| Formula | Case | Method | Remark | Minimum E_seg with respect to an equivalent bulk Al3Sc site (negative if bound) [eV] |
|---|---|---|---|---|
| Si substituting for Sc at the Σ3 (112)[1-10] symmetric tilt grain boundary in L12 Al3Sc | 0.61 solute atoms per nm² | DFT (r2SCAN) | not checked against measurements | -2.17 |